one palladium atom on an unsupported 1T-phase ZrS₂ monolayer with one sulfur vacancy on the upper side
functional: HSE06+rVV10 on r2SCAN+rVV10 geometries
remark: not checked against measurements
penetration barrier from above, relative to the landing site: 1.99 eV
through-layer migration barrier for an atom landing on the lower face, relative to its landing site: 1.27 eV

lone In adatom on a suspended 1H-MoS₂ sheet, one layer thick, where the three S columns around one ring are vacant
functional: r2SCAN+rVV10
remark: not checked against measurements
through-sheet diffusion barrier from where the atom lands: 2.08 eV
penetration barrier through the sheet from the most stable site: 2.27 eV

one antimony atom on an unsupported 1T-phase PtSe₂ monolayer with one selenium vacancy on the upper side
functional: r2SCAN+rVV10
remark: not checked against measurements; may not be converged
penetration barrier from above, relative to the landing site: 3.40 eV
through-layer migration barrier for an atom landing on the lower face, relative to its landing site: 1.23 eV

one Re atom on a freestanding ML h-BN membrane with a tetra-vacancy (B site and its three nearest-neighbour sites empty)
functional: rev-vdW-DF2 on r2SCAN+rVV10 geometries
remark: not checked against measurements; the path didn't fully converge; leaving the opening costs more
through-sheet diffusion barrier from where the atom lands: 0.22 eV

one Sc atom on free-standing monolayer h-BN with a single N vacancy
functional: rev-vdW-DF2 on r2SCAN+rVV10 geometries
remark: not checked against measurements; a trap on the path costs more to leave
penetration barrier from above, relative to the landing site: 2.80 eV
through-layer migration barrier for an atom landing on the lower face, relative to its landing site: 2.81 eV

one Au atom on free-standing pristine monolayer 1H-WS2
functional: rev-vdW-DF2 on r2SCAN+rVV10 geometries
remark: not checked against measurements
through-sheet diffusion barrier from where the atom lands: 7.22 eV

single Fe atom on freestanding pristine monolayer 1T-PtS₂
functional: rev-vdW-DF2 on r2SCAN+rVV10 geometries
remark: not checked against measurements; a trap on the path costs more to leave; assumes that the spin changes freely
through-sheet diffusion barrier from where the atom lands: 0.90 eV

one In atom on free-standing monolayer 1H-MoSe2 with two Se vacancies, one in each face and as close as they can be
functional: r2SCAN+rVV10
remark: not checked against measurements; the top is a crossing of two electronic states
through-sheet diffusion barrier from where the atom lands: 2.62 eV

Mo adatom on suspended graphene containing a divacancy (DV)
functional: RPBE on r2SCAN+rVV10 geometries
remark: not checked against measurements; leaving the opening costs more
through-sheet diffusion barrier from where the atom lands: 1.86 eV

Au single atom on free-standing 1L h-BN with a four-atom vacancy cluster (one N plus three neighbours) whose 6 rim atoms are substituted by O
functional: rev-vdW-DF2 on r2SCAN+rVV10 geometries
remark: not checked against measurements
through-sheet diffusion barrier from where the atom lands: 1.15 eV

one Hf atom adsorbed on suspended graphene with an SW(55-77) defect
functional: HSE06+rVV10 on r2SCAN+rVV10 geometries
remark: not checked against measurements
through-sheet diffusion barrier from where the atom lands: 3.76 eV

single Pt atom on free-standing graphene with an O-doped divacancy (4 rim C atoms replaced by O)
functional: HSE06+rVV10 on r2SCAN+rVV10 geometries
remark: not checked against measurements
through-sheet diffusion barrier from where the atom lands: 2.90 eV

single Ti atom on free-standing graphene with a V_C monovacancy, 2% biaxial tensile strain
functional: r2SCAN+rVV10
remark: not checked against measurements; leaving the opening costs more
through-sheet diffusion barrier from where the atom lands: 3.51 eV

one Cu atom on free-standing pristine monolayer 1H-WSe2
functional: HSE06+rVV10 on r2SCAN+rVV10 geometries
remark: not checked against measurements
through-sheet diffusion barrier from where the atom lands: 2.36 eV

single Re atom on freestanding 1H-MoS₂ monolayer with two adjacent S column vacancies (four S atoms missing)
functional: r2SCAN+rVV10
remark: not checked against measurements; a trap on the path costs more to leave; leaving the opening costs more
through-sheet diffusion barrier from where the atom lands: 1.55 eV

one Ni atom on unsupported monolayer h-BN with a hole formed by removing one N and its three neighbours, its 6 rim atoms each bonded to one H
functional: HSE06+rVV10 on r2SCAN+rVV10 geometries
remark: not checked against measurements; a trap on the path costs more to leave
through-sheet diffusion barrier from where the atom lands: 0.88 eV

single Ru atom on freestanding 1H-MoS₂ monolayer with two adjacent S vacancies in the top S layer
functional: HSE06+rVV10 on r2SCAN+rVV10 geometries
remark: not checked against measurements; from below, a trap on the path costs more to leave
penetration barrier from above, relative to the landing site: 3.26 eV
through-layer migration barrier for an atom landing on the lower face, relative to its landing site: 1.23 eV

single Co atom on free-standing graphene with a V_C monovacancy, 2% biaxial tensile strain
functional: RPBE on r2SCAN+rVV10 geometries
remark: not checked against measurements; leaving the opening costs more
through-sheet diffusion barrier from where the atom lands: 2.14 eV

one Mo atom on free-standing pristine monolayer 1H-MoSe2
functional: r2SCAN+rVV10
remark: not checked against measurements; a trap on the path costs more to leave; assumes that the spin changes freely
through-sheet diffusion barrier from where the atom lands: 0.80 eV

Co adatom on free-standing O-doped 1H-MoSe₂ monolayer (one upper-face Se replaced by O)
functional: r2SCAN+rVV10
remark: not checked against measurements; assumes that the spin changes freely
penetration barrier from above, relative to the landing site: 1.52 eV
through-layer migration barrier for an atom landing on the lower face, relative to its landing site: 1.50 eV

one Rh atom on free-standing graphene with a divacancy rebuilt as three pentagons and three heptagons
functional: r2SCAN+rVV10
remark: not checked against measurements
through-sheet diffusion barrier from where the atom lands: 3.34 eV

one Br atom on suspended graphene with a hexagonal hexavacancy whose 6 edge carbons are substituted with N
functional: RPBE-D3(0) on r2SCAN+rVV10 geometries
remark: r2SCAN+rVV10 missed the one such barrier measured; may not be converged; the atom probably desorbs more easily than it passes; partly strain, at r2SCAN+rVV10's lattice constant
permeation barrier across the sheet relative to the landing site: 0.73 eV

single W atom on freestanding 1H-WSe₂ monolayer with two adjacent Se column vacancies (four Se atoms missing)
functional: RPBE on r2SCAN+rVV10 geometries
remark: not checked against measurements; leaving the opening costs more
through-sheet diffusion barrier from where the atom lands: 1.25 eV

one K atom on free-standing pristine monolayer 1H-MoTe2
functional: rev-vdW-DF2 on r2SCAN+rVV10 geometries
remark: not checked against measurements
through-sheet diffusion barrier from where the atom lands: 5.37 eV